{"compound": "RbK7H2Cl2Br4", "space_group": "Cm", "method": "PET-OMat-S (machine-learned potential)", "K0 [GPa]": 13}